r2SCAN with HSE06 band edges run on K2SrP4O12 in I-4, strontium self-interstitial (remark: further charges may be stable) finished: number of unpaired electrons in the +2 charge state = 0.00, number of unpaired electrons in the +1 charge state = 1
r2SCAN+rVV10 with HSE06 band edges run on α-GeTe in R3m, Mn on Ge's site finished: number of unpaired electrons in the 0 charge state = 5
r2SCAN with HSE06 band edges run on SrMgGe in Pnma, Ge vacancy finished: number of unpaired electrons in the +2 charge state = 0.00, number of unpaired electrons in the +1 charge state = 1
r2SCAN+rVV10 with HSE06 band edges run on SrThBr6 in Pmma, strontium self-interstitial (remark: further charges may be stable) finished: number of unpaired electrons in the +2 charge state = 0.00, number of unpaired electrons in the +1 charge state = 1
r2SCAN with HSE06 band edges run on zinc-blende ZnS, indium-for-zinc substitution (remark: further charges may be stable) finished: number of unpaired electrons in the +1 charge state = 0.00, number of unpaired electrons in the 0 charge state = 1
r2SCAN+rVV10 with HSE06 band edges run on As2Se3 in C2/m, selenium self-interstitial (remark: further charges may be stable) finished: number of unpaired electrons in the +2 charge state = 0.00, number of unpaired electrons in the +1 charge state = 1, number of unpaired electrons in the 0 charge state = 0.00
r2SCAN with HSE06 band edges run on Zr3O3N2 in Cmcm, niobium-for-zirconium substitution, crystallographic site 8f, atomic coordinates (0, 0.14, 0.56) (remark: further charges may be stable) finished: number of unpaired electrons in the +1 charge state = 0.00, number of unpaired electrons in the 0 charge state = 1, number of unpaired electrons in the -1 charge state = 2, number of unpaired electrons in the -3 charge state = 0.00
r2SCAN with HSE06 band edges run on Sr2MgTeO6 in C2/m, oxygen vacancy, 8j, frac. coords. 0.02 0.26 0.28 (remark: further charges may be stable) finished: number of unpaired electrons in the +2 charge state = 0.00, number of unpaired electrons in the +1 charge state = 1, number of unpaired electrons in the 0 charge state = 0.00
r2SCAN with HSE06 band edges run on KCuZrS3 in Cmcm, sulfur vacancy, crystallographic site 8f, atomic coordinates (0, 0.38, 0.55) finished: number of unpaired electrons in the +2 charge state = 0.00, number of unpaired electrons in the +1 charge state = 1, number of unpaired electrons in the 0 charge state = 0.00
r2SCAN+rVV10 with HSE06 band edges run on ZnTe in P63mc, cobalt-for-zinc substitution, Wyckoff site 2b, x = 1/3, y = 2/3, z = 0.12 (remark: further charges may be stable) finished: number of unpaired electrons in the 0 charge state = 3, number of unpaired electrons in the -1 charge state = 2
r2SCAN with HSE06 band edges run on CsNbB2O6 in Pmn21, F on O's site, site 2a at 0 0.94 0.39 (remark: further charges may be stable; Its formation energy is below zero at every Fermi level, so either the crystal takes up this defect in bulk, or a competing phase that would limit it isn't listed) finished: number of unpaired electrons in the +1 charge state = 0.00, number of unpaired electrons in the 0 charge state = 1
r2SCAN with HSE06 band edges run on Sc4In2O9 in P-3c1, indium vacancy finished: number of unpaired electrons in the +2 charge state = 1, number of unpaired electrons in the +1 charge state = 2, number of unpaired electrons in the 0 charge state = 1, number of unpaired electrons in the -1 charge state = 0.00, number of unpaired electrons in the -2 charge state = 1, number of unpaired electrons in the -3 charge state = 0.00